First-principles data

According to HSE, cubic perovskite RbSrCl3 has a calculated band-gap energy of 6.00 eV. According to HSE, RbTlGa2Br8 [R-3, no. 148] has a calculated lowest direct bandgap of 4.59 eV, a calculated band gap with SOC of 4.24 eV and a calculated minimum direct band gap with spin-orbit coupling of 4.45 eV.